Calculated properties

Compound	System	Method	Remark	log10 of the uptake rate on oxidised TiN over that on SiO₂ at 150 °C	log10 of the uptake rate on oxidised TiN over that on SiO₂ at 250 °C	log10 of the uptake rate on oxidised TiN over that on SiO₂ at 350 °C
TiN(111) with a full O layer on the sites of the next N layer and one third of the O terminated by H, versus amorphous SiO₂ (4.1 OH/nm²)	initial uptake of pentakis(dimethylamido)tantalum with no inhibitor, precursor at 10 Pa	transition-state theory on r2SCAN+rVV10 (no better than guessing on published processes)	this method missed its lab check on sticking probabilities; first steps on ideal surfaces, not a film's selectivity; one patch of a glass that a learned potential made; the slab has a lower form; this approach missed its lab check on selectivity; uptake on oxidised TiN is rough	-15.1	-14.1	-13.4